According to r2SCAN, NiCeSi (I4_1md, no. 109) has a stiffness coefficient c11 of 121 GPa, a stiffness coefficient c12 of 73.1 GPa, a stiffness coefficient c13 of 80.9 GPa, a stiffness coefficient c33 of 165 GPa, a stiffness coefficient c44 of 28.5 GPa and a stiffness coefficient c66 of 40.4 GPa.
At the r2SCAN level, Rh5VTi6 (Cmmm, no. 65) shows a stiffness coefficient c11 of 272 GPa, a stiffness coefficient c12 of 155 GPa, a stiffness coefficient c13 of 171 GPa, a stiffness coefficient c22 of 275 GPa, a stiffness coefficient c23 of 168 GPa and a stiffness coefficient c33 of 249 GPa.
According to r2SCAN, Bi2Pd5Sb2 (C2/m, no. 12) has a stiffness coefficient c46 of -9.4 GPa.
According to r2SCAN, Ag4Ca3Si2 (C2/m, no. 12) has a stiffness coefficient c46 of 3.0 GPa.